ωB97M-V//r2SCAN+rVV10 predicts that the reaction GeH4(g) + H* → GeH3* + H2(g) (exchange with a surface group; the two bonds swap partners) at a surface Si atom on H-covered Si(001)-2×1, strained by −3.0% in its plane (2.22 nm² cell) (remark: not checked against measurements) has a binding energy before reaction (negative if bound) of -0.23 eV, an E(separated products) − E(separated reactants) of -0.25 eV, a product-complex energy relative to the separated reactants (products adsorbed, not yet desorbed) of -0.31 eV and a product desorption energy of 0.06 eV.
HSE06-D3(BJ)//r2SCAN+rVV10 predicts that the reaction N-H* + SiH3(NiPr2) → N-SiH3* + HNiPr2 (first ligand exchange) on α-cristobalite SiO2(101) with 4.9 NH2 per nm² (1.63 nm² cell) (remark: not checked against measurements; the surface is metastable, as it has a lower form) has an initial-state adsorption energy ΔE_ads (negative if energetically favourable) of -0.69 eV, a net energy change from isolated reactants to isolated products of -0.41 eV, a reaction energy ΔE from non-interacting reactants to adsorbed products, desorption not included of -0.67 eV and a gaseous product desorption energy of 0.26 eV.